Simulation summary

[r2SCAN with HSE06 band edges] LaSb₃O₉ [Cmcm], La on the Sb site, Wyckoff 4a (0, 0, 0), at the chemical potential limit that most favors the defect (remark: further charges may be stable): E_f(q = -1, E_F = E_VBM) = 6.32 eV, E_f(q = -2, E_F = E_VBM) = 7.57 eV